First-principles data

compound	symmetry	system	method	remark	result
Cd3PbS2Te2	R3m	-	r²SCAN+rVV10	-	volume 31.5 Å³ per atom
PbSnTe2	Pmmm	-	HSE	-	density 7.238 g/cm³; mean distance to the nearest neighbour 3.195 Å; lattice constant a 4.548 Å; lattice constant b 6.433 Å; lattice constant c 13.67 Å
NaLuO2	I4_1/amd	on the lattice of NaTbO2	HSE	-	calculated band gap 5.28 eV
Na2IrF6	P-31m	at 15 GPa	PBEsol+SOC	-	magnetic moment 0.04 μB per atom
B1 InN	-	-	r²SCAN	-	shear modulus (Hill average) 109.3 GPa; Young's modulus (Hill average) 274.2 GPa; elastic constant C11 293.2 GPa; elastic constant C12 132.1 GPa; elastic constant C44 134.2 GPa
TiPtSn	P6_3/mmc	-	MS-B86bl	-	density of states within about 0.2 eV of the Fermi level 0.773 states/eV per atom
CBrN	R3m	-	r²SCAN+rVV10	-	calculated band gap 5.57 eV
CdTaNO2	P4mm	-	HSE	-	calculated band gap 1.62 eV
Ge3Si2C	P3m1	+1% biaxial strain in the (10-10) plane	r²SCAN	-	density of states within about 0.4 eV of the Fermi level 0.112 states/eV per atom; energy relative to the unstrained cell 2.426 meV/atom; mean in-plane stress, positive in tension 2.161 GPa
LuNbN2	P6_3/mmc	-	PET-OMAD-S (machine-learned potential)	-	bulk modulus 225 GPa
La2Mn2O5	Pbam	-	HSE	-	magnetic moment 0.89 μB per atom
Co3AuSn6	R-3m	-	GGA-PBEsol	-	density of states within about 0.2 eV of the Fermi level 0.546 states/eV per atom; shear modulus (Hill average) 47.42 GPa; Young's modulus (Hill average) 124.6 GPa; elastic constant C11 163.9 GPa; elastic constant C12 86.04 GPa; elastic constant C13 81.81 GPa
CaCdZnSi2	I-4m2	-	MACE-MPA-0 (machine-learned potential)	-	formation energy -0.20 eV per atom
RePd5Sn	P4/mmm	-	PET-OMat-S (machine-learned potential)	-	lowest optical phonon at the zone centre (negative if imaginary) 99.69 cm⁻¹
YIrGe2	Cmcm	at 6 GPa	GGA-PBEsol	-	density of states within about 0.2 eV of the Fermi level 0.400 states/eV per atom
W3TiS6Te2	Imm2	-	rev-vdW-DF2	doubtful: it includes the strain energy of another functional's geometry	formation energy -0.83 eV per atom